First-principles data

crystal  symmetry  functional  C44 [GPa]  C55 [GPa]  C66 [GPa]  C15 [GPa]  C25 [GPa]  C35 [GPa]
monoclinic Ca₂Sc₃Sb₄  P2₁/c  r2SCAN+rVV10  36.7  35.7  43.4  10.4  -1.6  8.9